Computed values

Ni$_{2}$ZrSb (No. 225) by DFT (PBE) -> net magnetization 0.00 μB/atom
diamond (111) terminated with 2/3 H and 1/3 OH by hybrid DFT (HSE06) -> ionization potential 4.48 eV, electron affinity χ$_{s}$ -0.837 eV
LaRu$_{3}$B$_{2}$ (No. 191), (11$\bar{2}$0)-oriented surface by DFT (PBE) -> surface energy σ 2.01 J/m^2
Sc2ZrNbN4 (P4/mmm) by DFT (r2SCAN) -> theoretical density 6.07 g/cm3, E$_{hull}$ (compound itself excluded from the hull) 94 meV per atom, crystal binding energy relative to isolated atoms 6.81 eV atom⁻¹, electronic DOS g(E$_{F}$) 0.30 per eV per atom
WSe$_{2}$:Ta ([Ta] = 10^19.9 cm⁻³, growth temperature 1000 °C, anion share 0.6) by our DFT code (r2SCAN) (remark: in holes, at the solubility limit) -> log10 doping limit (cm⁻³) 20.96
Lu$_{5}$Pt$_{2}$In (No. 140), H interstitial (H$_\text{i}$) by DFT (r2SCAN) -> binding energy E$_{b}$ of one inserted H atom 1.19 eV, partial atomic volume of a single added H atom -0.7 Å3, M$_{tot}$(host cell + one H atom) − M$_{tot}$(host cell) -0.62 μB
Mg$_{3}$As$_{2}$ (No. 115) by DFT (r2SCAN) -> E$_{f}$ -0.72 eV atom⁻¹; vs expt.: Mg3As2 (phase not stated): formation enthalpy = -371.5 kJ/mol (298 K)
Sr$_{2}$PtAg (No. 38) by DFT (PBE) -> theoretical density 6.82 g/cm3, E$_{hull}$ (compound itself excluded from the hull) 10 meV per atom, crystal binding energy relative to isolated atoms 3.40 eV atom⁻¹, electronic DOS g(E$_{F}$) 0.44 per eV per atom
Cu2Sn (P63/mmc), (0001) surface by r2SCAN+rVV10 -> surface energy σ 0.21 J/m^2
ZnRh$_{2}$Te$_{2}$ (No. 156) by DFT (r2SCAN) -> net magnetization 0.00 μB/atom
cation-first AlGa$_{2}$InAs$_{4}$-on-Ga$_{3}$InAs$_{4}$ heterojunction at a strain of +0.8% by DFT (PBEsol) -> barrier strain magnitude 0.734 %
Sn-doped Al$_{30}$Ga$_{18}$N$_{48}$ under +1% strain by VASP (PBEsol, Makov-Payne) -> depth of the thermodynamic transition level ε(+/−) -0.126 eV, effective correlation energy U 0.345 eV
crystal of AlSb with zinc doping of 10^19.73 per cm³, thermally annealed at 450 °C following 900 °C growth at anion share 0.8 under hydrogen at 10^−1 bar by VASP (PBEsol with hybrid band edges) -> decimal logarithm of the hole number density per cubic centimetre 19.71, log₁₀(solubility/cm⁻³) 20.18, supersaturation expressed as a chemical potential difference -0.182 eV
Tl$_{2}$Cu$_{9}$Se$_{6}$ (No. 11) by DFT (r2SCAN) -> average volume per atom 19.8 Å3/atom
ScSeCl (Pmmn), (001) surface by r2SCAN+rVV10 -> VBM depth below vacuum 6.34 eV
CaLu$_{2}$Se$_{4}$ (No. 166) by HSE06+D3 -> theoretical band-gap energy 2.33 eV
homoepitaxial Pd(100) film grown at 340 K and 0.001 ML/s by VASP (PBE) -> terrace diffusion barrier 0.737 eV, log₁₀ of the island number density in cm⁻² 12.60, exposed seed area fraction after 1 ML of deposition 31.7 %, atoms embedded in the seed layer by exchange 0.0 %
Nd$_{2}$MgTiO$_{6}$ (No. 148) by hybrid DFT (HSE06) (remark: 4f levels left out) -> theoretical band-gap energy 4.99 eV
Hg$_{4}$SiO$_{4}$ (No. 88) by r2SCAN+rVV10 -> theoretical density 8.60 g/cm3, E$_{hull}$ (compound itself excluded from the hull) 104 meV per atom, crystal binding energy relative to isolated atoms 3.27 eV atom⁻¹
Ba$_{3}$SrMg$_{2}$Te$_{2}$O$_{12}$ (No. 160) by hybrid DFT (HSE06) -> average volume per atom 13.2 Å3/atom
BiAsO4 (I41/amd) by r2SCAN+D4 -> theoretical minimum direct energy gap 4.12 eV
CsCu$_{2}$AuS$_{2}$ (No. 12) by hybrid DFT (HSE06) -> theoretical band-gap energy 2.31 eV
Al displaced from its lattice site in AlAs at −0.3% strain by VASP (LDA) -> activation barrier for pair recombination 0.556 eV, ΔV$_{rel}$ of the defect pair -6.61 Å3
FeOCl-type TiNBr, (001)-oriented surface by band alignment in G0W0 (on r2SCAN's bands) -> ionisation energy of the most stable surface (G₀W₀) 6.94 eV, depth of the G0W0 quasiparticle conduction band edge below the vacuum level 5.41 eV
450 °C-grown Ge with 10^20.45/cm³ Ga doping by VASP (PBEsol with hybrid band edges) (remark: in holes, at the solubility limit) -> log10 doping limit (cm⁻³) 20.19
Tl$_{2}$Sb$_{4}$O$_{9}$ (No. 143) by r2SCAN+rVV10 -> average volume per atom 18.2 Å3/atom
YbAgO2 (R-3m) by DFT (r2SCAN) -> elongation of the equilibrium crystal habit 1.4, degree of flatness of the equilibrium particle shape 1, surface area fraction of the dominant form on the equilibrium crystal shape 78 %, weighted surface energy γ̄ (Wulff shape) 0.87 J/m^2, formation energy of a 5 nm nanoparticle -2.119 eV atom⁻¹, sphericity (Wulff construction) 0.85
GaTeI (Pnnm) by r2SCAN+rVV10 -> net magnetization 0.00 μB/atom
Ca$_{2}$SnS$_{4}$ (No. 227) by the learned potential PET-MAD, at its own relaxed structure and not DFT's -> MLIP-relaxed volume 25.32 Å3/atom, formation energy E$_{f}$ from a purely MLIP-based relaxation -1.537 eV atom⁻¹, ML-potential energy above competing phases at the potential's own optimised structure 79 meV per atom
LiTa2S4 (P-3m1) by r2SCAN+rVV10 -> E$_{f}$ -1.37 eV atom⁻¹
Cs$_{4}$Sb$_{2}$O$_{5}$ (No. 8) by DFT (r2SCAN) -> average volume per atom 27.4 Å3/atom
AlWReO$_{8}$ (No. 156) by NEVPT2 -> ⁴A2→⁴T2 transition energy of Cr³⁺ 1.93 eV, Cr³⁺ ⁴T1(F) band energy 2.92 eV